Calculations on one He atom in Ta3N5 with an amorphous structure with transition-state theory on r²SCAN on r²SCAN+rVV10 geometries (remark: not checked against measurements; a learned potential made the glass; uncertain by an order of magnitude or more; a real film may be far more permeable) yield a log10 permeability in mol/(m s Pa) at 25 °C (dilute-gas limit, median of 5 cells) of -45.2, a log10 permeability in mol/(m s Pa) at 200 °C (dilute-gas limit, median of 5 cells) of -33.5 and a log10 permeability in mol/(m s Pa) at 400 °C (dilute-gas limit, median of 5 cells) of -27.6.
With transition-state theory on r²SCAN+rVV10, we obtain for one N2 molecule in Y2Si2O7 with an amorphous structure (at one cell's bottleneck, in a ring of 2 Y, 3 Si and 5 O atoms, centred 1.1 Å from the nearest atom of the undisturbed glass, closest contact N to O 2.23 Å) (remark: not checked against measurements; a learned potential made the glass; bonds of the glass change; a lower path may be missing; uncertain by an order of magnitude or more; a real film may be far more permeable) a log₁₀[P/(mol m⁻¹ s⁻¹ Pa⁻¹)] (that cell, dilute gas, 25 °C) of -75.2, a log₁₀[P/(mol m⁻¹ s⁻¹ Pa⁻¹)] (that cell, dilute gas, 200 °C) of -53.3, a log₁₀[P/(mol m⁻¹ s⁻¹ Pa⁻¹)] (that cell, dilute gas, 400 °C) of -42.2 and a log₁₀[P/(mol m⁻¹ s⁻¹ Pa⁻¹)] (that cell, dilute gas, 900 °C) of -30.8.
With transition-state theory on r²SCAN+rVV10, we obtain for one H2O molecule in GeSe2 with an amorphous structure (at the bottleneck in one periodic cell, closest contact 2.38 Å between H of the gas and Se of the glass, opening centred 2.47 Å from the nearest atom of the undisturbed structure) (remark: not checked against measurements; a learned potential made the glass; bonds of the glass change; a lower path may be missing; the top is approximate, as no saddle converged; uncertain by an order of magnitude or more; a real film may be far more permeable) a log₁₀[P/(mol m⁻¹ s⁻¹ Pa⁻¹)] (that cell, dilute gas, 200 °C) of -16.4 and a log₁₀[P/(mol m⁻¹ s⁻¹ Pa⁻¹)] (that cell, dilute gas, 400 °C) of -15.8.
With transition-state theory on r²SCAN on r²SCAN+rVV10 geometries, we obtain for one Kr atom in amorphous Al2SiO5 (remark: not checked against measurements; a learned potential made the glass; uncertain by an order of magnitude or more; a real film may be far more permeable; in some cells one of the path's saddles is unconfirmed, so the barrier may be too low) a log10 permeability in mol/(m s Pa) at 25 °C (dilute-gas limit, median of 5 cells) of -81.1, a log10 permeability in mol/(m s Pa) at 200 °C (dilute-gas limit, median of 5 cells) of -56.5, a log10 permeability in mol/(m s Pa) at 400 °C (dilute-gas limit, median of 5 cells) of -44.1 and a log10 permeability in mol/(m s Pa) at 900 °C (dilute-gas limit, median of 5 cells) of -31.5.
With transition-state theory on rev-vdW-DF2 on r²SCAN+rVV10 geometries, we obtain for one HCl molecule in amorphous SiO2 of ordinary density, built by bond switching (remark: not checked against measurements; the glass is a bond-switching model; may hold only below about 10^5 Pa; uncertain by an order of magnitude or more; a real film may be far more permeable; in some cells the gas only turns or shifts at the saddle, or the top is approximate, as no saddle converged) a log10 permeability in mol/(m s Pa) at 25 °C (dilute-gas limit, median of 5 cells) of -35.0.
With transition-state theory on r²SCAN+rVV10, we obtain for one HF molecule in GeO2 with an amorphous structure (at one cell's bottleneck, in a ring of 9 Ge and 9 O atoms, centred 2.43 Å from the nearest atom of the undisturbed glass, closest contact H to O 1.75 Å) (remark: not checked against measurements; a learned potential made the glass; may hold only below about 10^1 Pa; uncertain by an order of magnitude or more; a real film may be far more permeable) a log₁₀[P/(mol m⁻¹ s⁻¹ Pa⁻¹)] (that cell, dilute gas, 25 °C) of -12.5.